Simulation summary

Calculations on ordered Hf0.5Ti0.5Ag [No. 99] with PBEsol+DMFT yield a largest long-lived d-shell local moment in the paramagnetic state of 0.109 μB, a maximum instantaneous local moment of a d shell of 1.666 μB and a quasi-particle mass in units of the bare band mass of 1.099.

Calculations on a neutral rhodium vacancy (V_Rh) in MnRh2TeO8 [No. 10] (24-atom cell) with PBEsol+DMFT yield a largest long-lived d-shell local moment in the paramagnetic state of 2.933 μB and a maximum instantaneous local moment of a d shell of 3.156 μB.